the reaction [Cu(C5H7O2)(H2O)4]⁺ + C5H7O2⁻ ⇌ [Cu(C5H7O2)2(H2O)2] + 2 H2O in aqueous solution (ligand, in any protonation state: acetylacetonate) was studied in PBE0-D3(BJ)/SMD//B3LYP-D4 with no outer waters (remark: the same calculation in ωB97M-V/SMD missed its lab check; the method's mean absolute error on like measurements is 10.0 log units), where its decadic logarithm of the complexation constant at 25 °C equals 14.0. the elementary step CH3NCHC(CH2)O* → CH3NCH* + CH2CO* over (Ni,Si)-terminated NiSi(010) indexed with b < a < c was studied in harmonic transition-state theory on rev-vdW-DF2 (remark: this method missed its lab check on barriers), where its log₁₀ of the forward rate constant kf (s⁻¹) at 200 °C equals 0.1, its log₁₀ of the forward rate constant kf (s⁻¹) at 300 °C equals 2.4, its log₁₀ of the forward rate constant kf (s⁻¹) at 400 °C equals 4.0 and its log₁₀(k_−1/s⁻¹), reverse step, per site with θ = 1 for each reacting adsorbate, T = 300 °C equals 1.5.